First-principles data

compound	method	remark	result	measured
ZrN/InP(110) Schottky contact	r2SCAN with HSE06 band edges	this method failed a lab check: a barrier's change between two contacts on one III–V crystal; this method failed a lab check: a barrier's change between two nitrides or other such compounds on Si or Ge	electron barrier 0.270 eV; hole barrier 1.07 eV	-
P4/mmm CoPt(001)/Pm-3m Mg<sub>3</sub>NF<sub>3</sub>(100) interface	r2SCAN+rVV10 with HSE06 band edges	this method failed a lab check: a barrier's change between two metals on one substrate	electron barrier 3.08 eV; hole barrier 2.40 eV	-
Ag(001)/YTaO<sub>4</sub>(−111) interface	r2SCAN+rVV10 with HSE06 band edges	-	electron barrier 1.69 eV	-
P-3m1 TiSe2(0001) on Pmn21 Cu2ZnSiS4(010)	r2SCAN+rVV10 with HSE06 band edges	this method failed a lab check: a barrier's change between two metals on one substrate	electron barrier 2.03 eV; hole barrier 0.667 eV	-
P63/mmc C(0001) on P42/mnm GeO2(110), fit 3	r2SCAN+rVV10 with HSE06 band edges	this method failed a lab check: a barrier's change between two metals on one substrate	electron barrier 0.157 eV; hole barrier 3.59 eV	-
Ni<sub>2</sub>Si/InGaAs<sub>2</sub>(110) Schottky contact	r2SCAN with HSE06 band edges	this method failed a lab check: a barrier's change between two contacts on one III–V crystal; this method failed a lab check: a barrier's change between two nitrides or other such compounds on Si or Ge	electron barrier -0.187 eV; hole barrier 0.706 eV	-
Fm-3m NiSi<sub>2</sub>(111)/Cmce Ta<sub>3</sub>I<sub>7</sub>(001) interface	r2SCAN+rVV10 with HSE06 band edges	this method failed a lab check: a barrier's change between two metals on one substrate	electron barrier 0.341 eV; hole barrier 0.902 eV	-
V/Ge(110) Schottky contact	r2SCAN with HSE06 band edges	-	electron barrier 0.581 eV; hole barrier 0.0719 eV	-
CuPd(110)/LaAlO<sub>3</sub>(10−14) interface	r2SCAN+rVV10 with HSE06 band edges	-	electron barrier 1.91 eV	-
Fm-3m TiN(100)/Pnma CuSbS<sub>2</sub>(001) interface	r2SCAN+rVV10 with HSE06 band edges	this method failed a lab check: a barrier's change between two metals on one substrate	electron barrier 0.383 eV; hole barrier 1.26 eV	-
NiGa/CdS(000-1) Schottky contact	r2SCAN with HSE06 band edges	this method failed a lab check: a barrier's change between two contacts on one III–V crystal; this method failed a lab check: a barrier's change between two nitrides or other such compounds on Si or Ge	electron barrier 0.407 eV; hole barrier 1.76 eV	-
Cu3Au(111) on Si-ended La2SiO5(010) (X1 oxyorthosilicate structure)	r2SCAN+rVV10 with HSE06 band edges	-	electron barrier 2.45 eV	-
TiSi/InGaAs<sub>2</sub>(001) Schottky contact	r2SCAN with HSE06 band edges	this method failed a lab check: a barrier's change between two contacts on one III–V crystal; this method failed a lab check: a barrier's change between two nitrides or other such compounds on Si or Ge	electron barrier -0.130 eV; hole barrier 0.649 eV	-
P-3m1 Ag<sub>2</sub>F(01-11)/I-42d CuGaTe<sub>2</sub>(110) interface	r2SCAN+rVV10 with HSE06 band edges	this method failed a lab check: a barrier's change between two metals on one substrate	electron barrier 0.880 eV; hole barrier 0.320 eV	-
P4/nmm ZrS(001) on P63/mmc GaS(0001)	r2SCAN+rVV10 with HSE06 band edges	this method failed a lab check: a barrier's change between two metals on one substrate	electron barrier 0.160 eV; hole barrier 2.12 eV	-
Fe/InP(110) Schottky contact	r2SCAN with HSE06 band edges	this method failed a lab check: a barrier's change between two contacts on one III–V crystal; this method failed a lab check: a barrier's change between two nitrides or other such compounds on Si or Ge	electron barrier 0.295 eV; hole barrier 1.04 eV	Fe on InP: Schottky barrier for electrons = 0.55 eV ((110) face, 300 K, n-type, chemically etched surface, I-V)
P6<sub>3</sub>/mmc Mo<sub>2</sub>GaC(0001)/Pnma Cs<sub>2</sub>S(100) interface	r2SCAN+rVV10 with HSE06 band edges	this method failed a lab check: a barrier's change between two metals on one substrate	electron barrier 2.71 eV; hole barrier 0.506 eV	-
Pm-3m RuAl(110)/R-3m CuInO<sub>2</sub>(01-12) interface	r2SCAN+rVV10 with HSE06 band edges	this method failed a lab check: a barrier's change between two metals on one substrate	electron barrier 0.148 eV; hole barrier 1.54 eV	-
Fm-3m TiN(100) on Pnma Nd2S3(101)	r2SCAN+rVV10 with HSE06 band edges	this method failed a lab check: a barrier's change between two metals on one substrate; 4f levels left out	electron barrier -0.210 eV; hole barrier 1.64 eV	-
Pm-3m TiIr3(100) on C2/c BiO2(100)	r2SCAN+rVV10 with HSE06 band edges	this method failed a lab check: a barrier's change between two metals on one substrate	electron barrier -0.418 eV; hole barrier 2.73 eV	-
Os/AlGaSb<sub>2</sub>(001) Schottky contact	r2SCAN with HSE06 band edges	this method failed a lab check: a barrier's change between two contacts on one III–V crystal; this method failed a lab check: a barrier's change between two nitrides or other such compounds on Si or Ge	electron barrier 0.485 eV; hole barrier 0.363 eV	-
Ni2Si on SiGe(001)	r2SCAN with HSE06 band edges	-	electron barrier 0.745 eV; hole barrier 0.289 eV	-
Ag(111) on LaOCl(001) (matlockite structure)	r2SCAN+rVV10 with HSE06 band edges	-	electron barrier 1.63 eV	-
P42/mnm TaO2(100) on Pnma GeSe(100)	r2SCAN+rVV10 with HSE06 band edges	this method failed a lab check: a barrier's change between two metals on one substrate	electron barrier 0.673 eV; hole barrier 0.658 eV	-